Calculated properties

Compound, Symmetry, observed, Functional, Result
Mn2(CN2)S, "P-6m2, No. 187", -, a study of an altermagnet's splitting in HSE06 (with r²SCAN's k-mesh correction), average altermagnetic spin splitting (HSE06) 0.077 eV
UCoH, "Cmcm, No. 63", -, DFT (r2SCAN), net magnetic moment μ 0.0 μB per atom
TaTe4, "P4/mcc, No. 124", -, DFT (r2SCAN), E_f -0.3 eV atom⁻¹
BaMn2Sn2, "I4/mmm, No. 139", -, r²SCAN+rVV10, computed Eg 0.0 eV
BaTaO2(OH)3, "P1, No. 1", -, r²SCAN+rVV10, D_calc 6.18 g/cm3; E_hull (compound itself excluded from the hull) 26 meV per atom; crystal binding energy relative to isolated atoms 5.49 eV atom⁻¹
Ca6HgPbO2, "Fm-3m, No. 225", -, DFT (r2SCAN), maximum on-site magnetic moment 0.23 μB; saturation magnetisation μ_0M_s 0.00 T; absolute DOS spin polarization at EF 0.0 %; energy by which FM order is favored over the best competing order -14 meV per magnetic atom
NaFeF4, "C2/c, No. 15", -, r²SCAN+U, E_f -2.8 eV atom⁻¹
TiCrH4, "I4_1/amd, No. 141", -, DFT (r2SCAN), maximum on-site magnetic moment 2.35 μB; saturation magnetisation μ_0M_s 0.00 T; absolute DOS spin polarization at EF 0.0 %; energy by which FM order is favored over the best competing order -37 meV per magnetic atom
BeB2, "P6_3mc, No. 186", BeB2 (phase not stated): formation enthalpy = -15.5 kcal/mol (298 K), DFT (r2SCAN), E_f 0.0 eV atom⁻¹
Rh2Sb, Pnma, -, hybrid DFT (HSE06), computed Eg 0.0 eV
Cd2SnSe4, "I-4, No. 82", -, r²SCAN+rVV10, E_f -0.6 eV atom⁻¹
La8Ge3I8, P-3m1, -, DFT (r2SCAN), net magnetic moment μ 0.0 μB per atom